DFT results

[LDA] ZnSrAsH (P3m1): electron band mass = 0.20 m₀
[LDA] AuSbSn (F4̄3m) (remark: without LO-TO splitting): highest Γ-point phonon frequency = 103 cm-1
[rMS-RPBEl] CuPt₅Ag₂ (I4/mmm) (remark: doubtful: it includes the strain energy of another functional's geometry): E_form = 0.02 eV per atom
[GGA-PBEsol] GaCd₂NaSe₄ (I4̄): cell volume per atom = 27.4 A^3/atom
[GGA-PBEsol] NiSc₂As (Amm2), -3% equibiaxial strain in (001): frequency of the lowest Γ-point optical mode (negative values denote imaginary frequencies) = 138.9 cm-1
[vdW-DF3-opt2] AlCu₂Ti (Fm3̄m): density of states within about 0.2 eV of the Fermi energy = 0.434 states/eV per atom, ⟨vF⟩ = 4.840 10⁵ m/s
[r²SCAN] Cu₅Sr (F4̄3m), lattice fixed to that of SrAu₅: frequency of the lowest Γ-point optical mode (negative values denote imaginary frequencies) = -66.29 cm-1
[WC] Pt₄RhFe (Amm2): density of states within about 0.2 eV of the Fermi energy = 1.233 states/eV per atom, DOS spin polarization near EF = 16.98 %, highest spin moment of any atom = 3.141 μ_B
[GGA-PBEsol] GaCuMgSr (R3m): ρλ figure of merit for basal-plane transport = 11.38 10⁻¹⁶ Ω m², bulk resistivity × MFP, c direction = 24.73 10⁻¹⁶ Ω m², VRH Poisson's ratio = 0.270, polycrystalline longitudinal sound velocity = 3.964 km/s, polycrystalline transverse sound velocity = 2.225 km/s, ΘD (elastic) = 256.5 K
[r²SCAN] PdNiRh₄La₂B₂ (I4/mmm), uniaxial strain ε = +1.5% along [001]: frequency of the lowest Γ-point optical mode (negative values denote imaginary frequencies) = 44.36 cm-1
[PET-MAD-S 1.6 (machine-learned potential)] Mo₂VTi₂ (R3̄m): B0 = 151 GPa
[GGA-PBEsol] NbInF₆ (Fm3̄m): E_form = -2.81 eV per atom
[HSE06] Ag₃Te₂ (P3̄m1): E_form = -0.07 eV per atom
[vdW-DF3-opt1] Hf₂S₂SeTe (P3m1): cell volume per atom = 24.2 A^3/atom
[GGA-PBEsol] Mg₂CaSe₃ (P3̄m1): ΘD (elastic) = 362.4 K
[HSE06] Ga₄C₂SSe (I4̄), lattice fixed to that of Al₄C₂SSe: computed direct band gap = 2.195 eV
[GGA-PBEsol] InAlLa₂Ba₄O₂ (I4/mmm) (remark: without LO-TO splitting): highest Γ-point phonon frequency = 307 cm-1
[GGA-PBEsol] WMo₂TaN₂ (P4mm): cell volume per atom = 11.9 A^3/atom
[GGA-PBEsol] SnGe₈Si₃ (Pmm2): E_form = 0.03 eV per atom
[N12-SX] YIn₃Sb₂Te₆ (Cm): computed bandgap energy = 1.09 eV
[HSE06] WO₃ (Pbcm): computed bandgap energy = 2.69 eV [measured: WO3 (P21/c): band gap = 2.6 eV (n-type)]
[PET-OMat-S (machine-learned potential)] Ir₆TiHfSc₄ (C2/m), -0.5% equibiaxial strain in (100) (remark: without LO-TO splitting): highest Γ-point phonon frequency = 283 cm-1
[optB86b-vdW] NiRu₂W (P4/mmm), uniaxial strain ε = +2% along [001]: cell volume per atom = 13.4 A^3/atom
[r2SCAN+D3(BJ)] Cd₃BeSe₂Te₂ (Pmm2) (remark: without LO-TO splitting): highest Γ-point phonon frequency = 443 cm-1